[r²SCAN] SiPN3 [P21]: polaron effective mass mp* (holes) = 3.3 m0
[r²SCAN+rVV10 and r²SCAN] Li3(TeO3)(OH) [P21/m]: polaron effective mass mp* (holes) = 11 m0
[r²SCAN+rVV10 and r²SCAN] Cd2ZnSe3 [Imm2]: polaron effective mass mp* (holes) = 0.58 m0
[r²SCAN] MgSn2O3 [Pnma]: polaron effective mass mp* (holes) = 0.97 m0
[r²SCAN] CuBS2 [P21]: polaron effective mass mp* (holes) = 1.8 m0
[r²SCAN] MgGa2SiN4 [I-42m]: polaron effective mass mp* (holes) = 1.8 m0
[r²SCAN] aluminum niobate [Pbcn]: polaron effective mass mp* (holes) = 5.0 m0
[r²SCAN+rVV10 and r²SCAN] Cu2Ga2Te3S [C2]: polaron effective mass mp* (holes) = 0.36 m0
[r²SCAN+rVV10 and r²SCAN] In2TeSe [P-6m2]: polaron effective mass mp* (holes) = 0.20 m0
[r²SCAN+rVV10 and r²SCAN] Cd4Te3S [Pmn21]: polaron effective mass mp* (holes) = 0.67 m0
[r²SCAN] MgZn2N2 [P-3m1]: polaron effective mass mp* (holes) = 1.6 m0
[r²SCAN] ZnBeSe2 [Cm]: polaron effective mass mp* (holes) = 0.79 m0
[r²SCAN] CaLaGa3S7 [P21]: polaron effective mass mp* (holes) = 1.8 m0
[r²SCAN+rVV10 and r²SCAN] chalcopyrite silver aluminum telluride: polaron effective mass mp* (holes) = 0.46 m0
[r²SCAN] silicon pyrophosphate [P63/m]: polaron effective mass mp* (holes) = 9.9 m0
[r²SCAN] AgCd2GaS4 [I-42m]: polaron effective mass mp* (holes) = 1.3 m0
[r²SCAN+rVV10 and r²SCAN] ZrSeS [P3m1]: polaron effective mass mp* (holes) = 0.62 m0
[r²SCAN] pyrite-type SiN2: polaron effective mass mp* (holes) = 1.0 m0
[r²SCAN] Ga2GeO4F2 [Pnma]: polaron effective mass mp* (holes) = 11 m0
[r²SCAN] Zn2SiO4 [R-3]: polaron effective mass mp* (holes) = 22 m0
[r²SCAN] Cu2ScAlO4 [P-3m1]: polaron effective mass mp* (holes) = 7.0 m0
[r²SCAN] Ba4InTaO8 [Cmmm]: polaron effective mass mp* (holes) = 6.4 m0
[r²SCAN+rVV10 and r²SCAN] HgCd3S4 [Pmn21]: polaron effective mass mp* (holes) = 1.4 m0
[r²SCAN] Al2CO [I-42d]: polaron effective mass mp* (holes) = 2.2 m0